Computed values

[r2SCAN+rVV10] Sr3MgBr8 (C222): distance to the next valence band = 0.03 eV
[DFT (r2SCAN)] Zr2N2S (P63/mmc): distance to the next valence band = 0.70 eV
[DFT (r2SCAN)] Na3TbBi2S6 (C2/m): distance to the next valence band = 0.40 eV
[DFT (r2SCAN)] In2SnO5 (Pnma): distance to the next valence band = 0.00 eV
[DFT (r2SCAN)] La2H4Se (R-3m): distance to the next valence band = 0.79 eV
[DFT (r2SCAN)] Ba3Rh2H12 (P-3m1): distance to the next valence band = 0.00 eV
[r2SCAN+rVV10] Ba4SnP4 (P42/nmc): distance to the next valence band = 0.00 eV
[r2SCAN+rVV10] Cs2Li2ThTe4 (C2/m): distance to the next valence band = 0.01 eV
[DFT (r2SCAN)] Rb2BaThO4 (P2/m): distance to the next valence band = 0.17 eV
[DFT (r2SCAN)] CsBa2Al2F11 (I4/mmm): distance to the next valence band = 0.00 eV
[r2SCAN+rVV10] PbSbF7 (P-1): distance to the next valence band = 0.56 eV
[DFT (r2SCAN)] K2BiMoO4(PO4) (Ibca): distance to the next valence band = 0.00 eV
[r2SCAN+rVV10] C17H16N2O5 (Cc): distance to the next valence band = 0.00 eV
[r2SCAN+rVV10] C2H4N5NaO6 (C2/c): distance to the next valence band = 0.00 eV
[r2SCAN+rVV10] Cs2Ag2TiS4 (P42/mcm): distance to the next valence band = 0.00 eV
[r2SCAN+rVV10] Na6CaI8 (Fm-3m): distance to the next valence band = 0.00 eV
[r2SCAN+rVV10] C10H10N2S6 (P-1): distance to the next valence band = 0.07 eV
[r2SCAN+rVV10] C30H38N4O6S2 (P-1): distance to the next valence band = 0.00 eV
[DFT (r2SCAN)] SrGeN2 (Pbca): distance to the next valence band = 0.00 eV
[r2SCAN+rVV10] C20H15N2OP (P-1): distance to the next valence band = 0.08 eV
[r2SCAN+rVV10] PaCl5 (C2/c): distance to the next valence band = 0.00 eV
[r2SCAN+rVV10] Tl2ZnSiSe4 (I-42m): distance to the next valence band = 0.52 eV
[r2SCAN+rVV10] MoTe2 (P-6m2): distance to the next valence band = 1.50 eV
[r2SCAN+rVV10] C11H13N2O5PZn (P21): distance to the next valence band = 0.00 eV
[r2SCAN+rVV10] Sr4AsPBr2 (P2/m): distance to the next valence band = 0.01 eV
[r2SCAN+rVV10] CsKThBr6 (P-31c): distance to the next valence band = 0.00 eV
[r2SCAN+rVV10] C44H26 (P-1): distance to the next valence band = 0.34 eV
[r2SCAN+rVV10] C14H6N2O4 (P-1): distance to the next valence band = 0.19 eV
[r2SCAN+rVV10] Ba2InGaSe5 (Cmc21): distance to the next valence band = 0.04 eV
[DFT (r2SCAN)] SrSeF6 (R-3m): distance to the next valence band = 2.06 eV
[r2SCAN+rVV10] CsLaTiS4 (P21/m): distance to the next valence band = 0.01 eV
[r2SCAN+rVV10] Sn2GeSe3 (P3m1): distance to the next valence band = 0.65 eV